Calculated properties

At the phonons alone in r²SCAN, at 300 K level, Pd7Zn8 (space group Immm) (spin-orbit: if heavy) shows a phonon-limited resistivity at 300 K in r2SCAN, with any correction for spin-orbit coupling of 5.92 μΩ cm and a mean free path of electrons at 300 K in r2SCAN, with any correction for spin-orbit coupling of 22.7 nm.